We ran r²SCAN on Cu$_{3}$Pd$_{3}$S$_{8}$ (R$\bar{3}$m) and found that its nearest-neighbour Cu–S distance is 2.26 angstrom and its nearest-neighbour Pd–S distance is 2.40 angstrom.
We ran r²SCAN on YNi$_{2}$In$_{3}$ (Cmcm) and found that its nearest-neighbour Ni–In distance is 2.61 angstrom and its nearest-neighbour Y–Ni distance is 2.99 angstrom.
When Ba$_{2}$ICl$_{3}$ (P$\bar{4}$m2) is calculated with r2SCAN+rVV10, the nearest-neighbour Ba–Cl distance is 3.19 angstrom and the nearest-neighbour Ba–I distance is 3.37 angstrom.
We ran r²SCAN on LaNi4Ga8 (I4/mmm) and found that its nearest-neighbour Ni–Ga distance is 2.52 angstrom and its nearest-neighbour La–Ga distance is 2.99 angstrom.
When CaMn(SeO$_{4}$)$_{2}$ (R$\bar{3}$) is calculated with r2SCAN+U, the nearest-neighbour Se–O distance is 1.64 angstrom, the nearest-neighbour Mn–O distance is 2.20 angstrom and the nearest-neighbour Ca–O distance is 2.76 angstrom.
We ran r²SCAN on CaYMg4 (F-43m) and found that its minimum Mg–Mg interatomic distance is 3.04 angstrom, its nearest-neighbour Y–Mg distance is 3.58 angstrom and its nearest-neighbour Ca–Mg distance is 3.59 angstrom.
We ran r²SCAN on MgPd2In4 (R-3m) and found that its nearest-neighbour Mg–Pd distance is 2.69 angstrom and its nearest-neighbour Pd–In distance is 2.75 angstrom.
We ran r²SCAN on Rb$_{4}$CuZn$_{3}$F$_{12}$ (I4/mmm) and found that its nearest-neighbour Cu–F distance is 1.91 angstrom, its nearest-neighbour Zn–F distance is 2.01 angstrom and its nearest-neighbour Rb–F distance is 2.90 angstrom.
We ran r²SCAN on Sr2CuIn (Amm2) and found that its nearest-neighbour Cu–In distance is 2.61 angstrom, its nearest-neighbour Sr–In distance is 3.35 angstrom and its nearest-neighbour Sr–Cu distance is 3.38 angstrom.
We ran r²SCAN on V$_{3}$Pd$_{4}$ (P6/mmm) and found that its minimum V–V interatomic distance is 2.40 angstrom and its minimum Pd–Pd interatomic distance is 2.41 angstrom.
We ran r²SCAN on C11b Hf$_{2}$Cu and found that its nearest-neighbour Hf–Cu distance is 2.83 angstrom.
When CaCePd2P2 (P-3m1) is calculated with r²SCAN, the nearest-neighbour Pd–P distance is 2.41 angstrom, the nearest-neighbour Ce–P distance is 3.07 angstrom and the nearest-neighbour Ca–Pd distance is 3.09 angstrom.
When CuAuSn (I4/mmm) is calculated with r²SCAN, the nearest-neighbour Cu–Au distance is 2.66 angstrom and the nearest-neighbour Au–Sn distance is 2.75 angstrom.
We ran r²SCAN on Ni$_{4}$Ge$_{3}$Te (Pmm2) and found that its nearest-neighbour Ni–Ge distance is 2.38 angstrom, its minimum Ni–Ni interatomic distance is 2.40 angstrom and its nearest-neighbour Ni–Te distance is 2.52 angstrom.
We ran r²SCAN on Sc$_{2}$SiAs (Cmcm) and found that its minimum Si–Si interatomic distance is 2.48 angstrom and its nearest-neighbour Sc–As distance is 2.61 angstrom.
We ran r²SCAN on La3Ga3Ge (Imm2) and found that its nearest-neighbour Ga–Ge distance is 2.49 angstrom, its minimum Ga–Ga interatomic distance is 2.52 angstrom, its nearest-neighbour La–Ga distance is 3.21 angstrom and its nearest-neighbour La–Ge distance is 3.23 angstrom.
We ran r²SCAN on U2Ru3Si5 (C2/c) and found that its nearest-neighbour Ru–Si distance is 2.37 angstrom and its nearest-neighbour U–Si distance is 2.97 angstrom.
We ran r2SCAN+U on AgPu(SO$_{4}$)$_{2}$ (C2/m) and found that its nearest-neighbour S–O distance is 1.44 angstrom, its nearest-neighbour Ag–O distance is 2.39 angstrom and its nearest-neighbour Pu–O distance is 2.40 angstrom.
When Zr$_{4}$C$_{3}$As (P6$_{3}$/mmc) is calculated with r²SCAN, the nearest-neighbour Zr–C distance is 2.29 angstrom and the nearest-neighbour Zr–As distance is 2.76 angstrom.
We ran r2SCAN+rVV10 on CH$_{4}$O$_{2}$N$_{2}$ (P2$_{1}$2$_{1}$2$_{1}$) and found that its nearest-neighbour H–N distance is 1.02 angstrom and its nearest-neighbour C–O distance is 1.26 angstrom.
When Y3Co4Ge13 (Pm-3n) is calculated with r²SCAN, the nearest-neighbour Co–Ge distance is 2.38 angstrom, the minimum Ge–Ge interatomic distance is 2.67 angstrom and the nearest-neighbour Y–Ge distance is 3.06 angstrom.
When RbFeHfS$_{3}$ (P$\bar{1}$) is calculated with r²SCAN, the nearest-neighbour Fe–S distance is 2.32 angstrom, the nearest-neighbour Hf–S distance is 2.53 angstrom and the nearest-neighbour Rb–S distance is 3.29 angstrom.
We ran r²SCAN on SrPt$_{3}$In$_{6}$ (P2$_{1}$/m) and found that its nearest-neighbour Pt–In distance is 2.66 angstrom and its nearest-neighbour Sr–In distance is 3.33 angstrom.
When La$_{3}$SnTe$_{2}$ (C2/c) is calculated with r2SCAN+rVV10, the nearest-neighbour La–Sn distance is 3.21 angstrom and the nearest-neighbour La–Te distance is 3.25 angstrom.